Calculated properties

formula; symmetry; case; method; remark; result
the reaction Hf(N(CH3)2)4(NH2)* + H* → Hf(N(CH3)2)3(NH2)* + HN(CH3)2* on Hf/N-terminated HfN(100); -; -; optB88-vdW//rev-vdW-DF2; this method puts whole depositions too far uphill; reaction energy for separately adsorbed reactants and products 0.19 eV
β-Si3N4(0001) with 6.0 NH2/nm² and 6.0 NH/nm²; -; "band of the antisymmetric Si-N stretch of NH bonded to two Si (mixed with the bend of CH bonded to two C and Ru; one mode per cell) at the reacting site after the step Ru(chd)(CO)3 → Ru(chd)(CO)2* + CO (chd = 1,3-cyclohexadiene), simulation cell of 1.5 nm²"; DFT (PBEsol); the product may have lower forms; d_avg of the bonds involved in the stretching mode 1.716 angstrom
amorphous gallium zinc oxide with an atomic Ga:Zn ratio of 1:5; -; O atom (neighbours Zn at 1.91 Å (which has 4 O), Zn at 1.99 Å (4 O), Zn at 2.02 Å (4 O), Zn at 2.49 Å (5 O)), pristine, quenched model 7, 1 eV broadening, energies calibrated against the measured ZnO peak; r2SCAN with half a core hole; "not checked against measurements; a learned potential made the glass"; "O K-edge XAS peak cross-section (1st of 2 peaks) 1.16 Mb; cross section at the 2nd of 2 maxima in the O K-edge NEXAFS 0.86 Mb"
gaseous V(NtBu)I3; -; name: (tert-butylimido)triiodovanadium; ωB97M-V without VV10//ωB97X-D3(BJ); not checked against measurements; mean static electronic polarizability ⟨α⟩ 30.8 Å^3
monoclinic ZrO2; P21/c; Ga on Zr's site next to Nb on Zr's site, charge -1, spin 1/2, about C1 symmetry, nucleus: O with 1 Nb at 2.00 Å and 2 Zr at 2.10 to 2.14 Å, 2.0 Å from the atom with the most spin; r2SCAN on HSE06 geometries; the sign means little, as η is near 1; ¹⁷O quadrupole coupling constant -1.30 MHz
hydroxylated w-ZnO(0001) with a bridging OH coverage of 5.6 nm⁻²; -; "C atom (in C4H10AlO; bonded to H, O and 2 C) of the adsorbed product of the step O-H* + AlMe2(OiPr) → O-AlMe(OiPr)* + CH4, surface coverage 0.92 nm⁻²"; r2SCAN on r2SCAN+rVV10 geometries; "the slab has an unscreened polarization field; the product may have lower forms"; "ground-state Bader charge of C 0.56 e; Bader charge on C in the core-hole state, including the charge of the hole -0.56 e; change in adsorbate Bader electron population from the ground state to the core-hole state (overestimates electron transfer) 0.15"
diffusion of the pair of substitutional Cl and a vacancy on Si sites along the (101) twin boundary in MnP-type NiSi; -; -; r2SCAN meta-GGA; not checked against measurements; defect formation energy at the boundary minus that of the same defect in bulk NiSi -0.93 eV
two-step thermal ALD of Mo on Mo(111) (first CpMo(CO)2(NO), then CH3OH); -; doses: 10 Pa for 2 s then 100 Pa for 10 s, with 5 s purges; a mean-field microkinetic model on optB88-vdW//rev-vdW-DF2 (worse than guessing on published processes); "this model missed its lab check; the precursor already loosens a ligand as it lands; the model has no sink for the precursor's carbon, so any that stays limits growth; no growth of Mo, with solid C favoured; that may be false, as this functional puts deposition too far uphill"; "net Mo atom uptake per ALD cycle at 100 °C 0.00 atoms/nm²; net Mo atom uptake per ALD cycle at 200 °C 0.00 atoms/nm²; net Mo atom uptake per ALD cycle at 300 °C 0.00 atoms/nm²; net Mo atom uptake per ALD cycle at 400 °C 0.00 atoms/nm²"